Calculated properties

Task: estimate the HSE06 result for carbon in an interstitial position in a-O-Ti (33.3 at.% Ti, balance O) (mean over sites) (remark: this method failed its lab check; a learned potential made the glass; only 1 of 6 sites gave a value).
Answer: U_eff (q = +1) -0.31 eV and U_eff (q = -1) 0.15 eV